Calculated properties

Formula & Symmetry & Case & Theory & Remark & Result \\
\hline
OH-terminated α-cristobalite SiO$_{2}$(101) with 4.9 single Si-OH groups per nm² & - & band of the Si-O stretch of OH bonded to Si (mixed with the motion of the slab's own bonds; bend of OH bonded to Si; the higher in wavenumber of 2 such; 6 modes per cell) at the reacting site after the step Zr-O-H* + HfCl4 → Zr-O-HfCl3* + HCl (earlier: ZrCl4 binds at O-H and loses Cl as HCl, then H2O replaces the grafted group's Cl with OH, releasing HCl (three times)), simulation cell of 1.6 nm² & rev-vdW-DF2 & the product may have lower forms & d$_{avg}$ of the bonds involved in the stretching mode 1.632 Å \\
Ta$_{2}$N (ditantalum nitride) & P$\bar{3}$1m, No. 162 & In$_\text{N}$ center, most favorable crystallographically distinct site, rich conditions limited only by the pure elements or spontaneous vacancies, no other intermetallics or compounds included & RPBE on r2SCAN geometries & not checked against measurements & In impurity formation energy in the Ta-rich limit, referenced to bulk In 7.40 eV; In impurity formation energy in the N-rich limit, referenced to bulk In 9.75 eV \\
ZrCl$_{4}$ on Al-terminated ZrAl$_{3}$(110) with the ZrAl₃-type (D0₂₃) structure & - & - & detailed balance with unit sticking on optB88-vdW//rev-vdW-DF2 & the same calculation in rev-vdW-DF2 missed its lab check on binding energies & log10 k$_{des}$ (s⁻¹) at 200 °C -7.7; log10 k$_{des}$ (s⁻¹) at 300 °C -3.3; log10 k$_{des}$ (s⁻¹) at 400 °C -0.3 \\
β-phase Si$_{3}$N$_{4}$ (0001) surface with areal densities of 6.0 OH/nm² and 6.0 NH/nm² & - & band of the N-H stretch of weakly hydrogen-bonded NH bonded to two Si (one mode per cell) at the reacting site after the step O-H* + SiMe3(NMe2) → O-SiMe3* + HNMe2, simulation cell of 1.5 nm² & rev-vdW-DF2 & such values missed their lab check in r2SCAN+rVV10; the product may have lower forms & harmonic frequency 3431 cm-1 \\
gaseous FeOBr & - & name: bromooxoiron & binary-encounter-Bethe (BEB) theory on Hartree-Fock orbitals with an ωB97M-V threshold & not checked against measurements; its ionization threshold is unsure & Maxwellian-averaged ionization rate coefficient at an electron temperature of 2 eV 2e-16 m³/s \\
amorphous indium gallium zinc oxide with an atomic ratio of In:Ga:Zn = 2:1:2 & - & O atom (bonded to 2 Ga and 2 Zn; to 1 In, 1 Ga and 2 Zn without the defect; 2.58 Å from the defect) at an O vacancy holding one H (charge +1; as H on metal; the missing O was bonded to 2 Ga and 1 Zn; nearest metals Ga at 1.7 Å, Zn at 2.1 Å, Ga at 2.8 Å, Zn at 2.9 Å and In at 3.4 Å) & r²SCAN & not checked against measurements; a learned potential made the glass; includes a lasting rearrangement of the glass; without the cell's charged background, about 0.2 eV higher per unit of positive charge; with the core hole its sign may differ & O 1s XPS binding energy shift (initial-state approximation) referenced to the mean of all O sites in the defect-free film 0.80 eV; initial-state ΔBE(O 1s) vs. the same atom without the defect 0.59 eV \\
tetragonal SrTiO3 & I4/mcm & Os on Ti's site, net spin 1 μB at charge +3 and 2 μB at charge +2 & DD-r2SCAN & depends on the cell's size; may include a distortion of the host itself & triple donor level (3+/2+) above E$_{v}$ 1.16 eV; triple donor level (3+/2+) below E$_{c}$ 2.60 eV \\
N$_{3}$Ta$_{4}$ & I4/mmm, No. 139 & Mn$_\text{Ta}$ center, rocksalt superstructure with ordered vacancies, minimum over the inequivalent sites & r²SCAN & not checked against measurements; the ideal crystal is unstable in this method & solution energy of Mn relative to bulk Mn and bulk Ta 0.67 eV \\
the reaction Ru(CH2CHCHCH2)(PhEt)* → Ru(CH2CHCHCH)(PhEt)* + H* on Ru(0001) precovered with 7.5 O per nm² & - & 1.59 nm² cell, PhEt: ethylbenzene & rev-vdW-DF2 & the barrier may be far too high, as the path may not begin at the reactant's lowest pose & TS C···H distance (bond cleavage) 1.62 Å; imaginary frequency of the transition state (magnitude, rigid slab) 694 cm-1; net Bader charge on the adsorbate in the activated complex 0.07 e; zero-point vibrational energy correction to the forward reaction barrier -0.14 eV \\
amorphous indium gallium zinc oxide with an atomic ratio of In:Ga:Zn = 2:1:1 & - & In atom (bonded to 5 O; 3.38 Å from the defect) at two interstitial H from a split H2 (charge 0; as one H on metal and a hydroxyl; the metals nearest to either H are In at 1.7 Å, Zn at 2.5 Å, Ga at 2.6 Å, In at 2.6 Å and Ga at 3.0 Å) & r²SCAN & not checked against measurements; a learned potential made the glass; the structure isn't a minimum in HSE06; with the core hole its sign may differ & In 1s XPS binding energy shift (initial-state approximation) referenced to the mean of all In sites in the defect-free film 0.49 eV; initial-state ΔBE(In 1s) vs. the same atom without the defect 0.68 eV \\
interstitial carbon close to the interface of Al$_{2}$O$_{3}$ with the (0001) face of 4H-SiC & - & 4H-SiC(0001)/a-Al$_{2}$O$_{3}$, Si face, interface 1, 1.1 Å into a-Al$_{2}$O$_{3}$, with 1 Al + 2 O nearest neighbours in charge state +2 and 3 Al + 1 O in charge state -2 & HISS & one site in one model; includes a wider rearrangement of the stack; the defect moves or rebonds away from this site; not converged with the cell's size; its depth differs with its charge; the same calculation in HSE06 missed its lab check & E$_{t}$ − E$_{v}$ (0/-2), 4H-SiC 2.48 eV \\
cubic scandium oxide & Ia$\bar{3}$, No. 206 & Ag$_\text{Sc}$ center, Wyckoff 8a site, 6-fold coordinated by O, mean neighbour distance 2.12 Å & r2SCAN with HSE06 band edges & such peaks were too low in GaN & emission maximum assuming radiative electron capture by a center of charge -1 1.84 eV \\
Zr-doped 2H-WSe$_{2}$ (P63/mmc) with 4.17% of W sites substituted (6.7×10²⁰ cm⁻³) & - & layered bulk, periodic dopants (q = 0), undoped r2SCAN+rVV10 cell, w/o SOC & LAK on r2SCAN+rVV10 geometries & not checked against measurements; one dopant per cell can't show mixed charge states & free-hole density normalized to the dopant density (p/N$_{dop}$) 2 \\
AlN(10-10), with one NH2 on each top Al and one H on each top N & - & band of the bend of NH bonded to three Al (the 2nd highest in wavenumber of 4 such; one mode per cell) at the reacting site before the step N-H* + N-Hf(NH2)3* → (N)2Hf(NH2)2* + NH3 (earlier: HfCl4 binds at N-H and loses Cl as HCl, then NH3 replaces the grafted group's Cl with NH2, releasing HCl (three times)), 0.9 nm² cell & rev-vdW-DF2 & not checked against measurements & infrared intensity per cell for polarization perpendicular to the surface 0.5 km/mol \\
bulk NiF2 & P42/mnm & etch reaction NiF2(s) + HCOOH(g) → NiF(HCOO)(g) + HF(g) & RPBE//r2SCAN+rVV10 & only r2SCAN+rVV10 has a lab check's verdict & ΔE$_{rxn}$ per atom removed (overall reaction) 1.51 eV \\
amorphous indium gallium zinc oxide with an atomic ratio of In:Ga:Zn = 1:3:2 & - & O atom (bonded to 2 In and 1 Ga; 3.62 Å from the defect) at interstitial H (charge +1; as a hydroxyl; nearest metals Ga at 2.3 Å, Zn at 2.4 Å, Zn at 2.4 Å, Ga at 2.7 Å and Zn at 2.7 Å) & r²SCAN & such values missed their lab check; a learned potential made the glass & nuclear quadrupole coupling constant C_Q of ¹⁷O 3.80 MHz; asymmetry parameter of the nuclear quadrupole interaction 0.37 \\
sphalerite-type ZnS(110) with one H$_{2}$S for each top-layer Zn, one third of them dissociated into SH and H & - & surface S atom (bonded to Zn, and to Si of the adsorbate; accepting 2 H bonds from S; 0.2 Å below the adsorbate-free surface's top heavy atom) beside the adsorbed product of the step S-H* + Si2Cl6 → S-Si(SiCl3)Cl2* + HCl (SiCl3 = trichlorosilyl), at a coverage of 0.82/nm² & PBEsol ΔSCF on r2SCAN+rVV10 geometries & its lab check passed, but had no case like this; the surface is metastable, as it has a lower form; the product may have lower forms & E$_{B}$(S 2p3/2) (adsorbate-free surface E$_{vac}$ = 0, calibrated to one experimental line) 166.62 eV; S 2p3/2 relative binding energy (substrate line set to zero) 0.15 eV \\
bare (110)-oriented molybdenum surface & - & ordered monolayer of the phosphonic acid C11H26NO3P (R-PO(OH)2 → RPO3H* + ½ H2, R = 11-aminoundecyl), coverage 4.77 molecules nm⁻², 1 per surface cell & rev-vdW-DF2 & this kind of calculation missed its lab check; such tilts were far too large & chain tilt θ$_{t}$ away from the perpendicular to the surface 33 degrees \\
hydroxylated monoclinic ZrO2(-111), with 4.5 bridging OH per nm² & - & C atom (bonded to 3 H and C; C-C 1.53 Å; one of 2 alike) of intact adsorbed GaEt3, coverage 0.75 per nm² & r2SCAN on r2SCAN+rVV10 geometries & a bond of the surface opens & ground-state partial charge on C from Bader analysis 0.03 e; final-state Bader charge of C, including the core-hole charge -1.08 e; Bader electrons gained by the adsorbate upon core-hole creation (overestimates the charge transfer) 0.10 \\
amorphous indium gallium zinc oxide with an atomic ratio of In:Ga:Zn = 3:1:1 & - & In atom (bonded to 6 O; 3.68 Å from the defect) at an O vacancy (charge +2; the missing O was bonded to 2 In and 1 Ga; nearest metals Ga at 2.1 Å, In at 2.2 Å, In at 2.3 Å, In at 3.2 Å and Zn at 3.3 Å) & HSE06 on r2SCAN geometries & such values missed their lab check, which had only other elements; a learned potential made the glass; includes a lasting rearrangement of the glass & ¹¹⁵In NQCC (C_Q) -276 MHz \\
Si(111), with one Cl on each top Si atom & - & etch step (*Si)3SiCl + F(g) → Si-F-Si, with the radical bridging the two atoms whose bond has parted (F• breaking the Si-Si back bond), 1.15 nm² cell & HSE06-D3(BJ)//r2SCAN+rVV10 & not checked against measurements; its electronic state is in doubt & energy of the product relative to the separated reactants -2.12 eV \\
TiSi$_{2}$ (titanium disilicide) & Cmcm, No. 63 & Zr$_\text{Ti}$ center, chemical-potential range limited by precipitation of the pure elements or by vacancies forming spontaneously, without other compounds as competing phases & optB86b-vdW on r2SCAN geometries & not checked against measurements & Zr impurity formation energy in the Ti-rich limit, referenced to bulk Zr -0.01 eV; Zr impurity formation energy in the Si-rich limit, referenced to bulk Zr -1.71 eV \\
wurtzite zinc oxide & P6$_{3}$mc, No. 186 & Re$_\text{Zn}$ center, net magnetization 2 μB (q = +3), 3 μB (q = +2) & DD-r2SCAN & such values missed their lab check & vertical defect-to-conduction-band transition energy, initial charge +2 2.42 eV; vertical transition energy for radiative hole capture, initial charge state +2 0.93 eV \\
gaseous IrOF3 & - & name: trifluorooxoiridium & binary-encounter-Bethe (BEB) theory on G0W0 levels//ωB97X-D3(BJ) & not checked against measurements & σ$_{ion}$ (total, electron impact, 100 eV) 9.83 Å²; σ$_{ion}$ (total, electron impact, 200 eV) 8.89 Å²; σ$_{ion}$ (total, electron impact, 500 eV) 5.82 Å²; σ$_{ion}$ (total, electron impact, 1000 eV) 3.69 Å² \\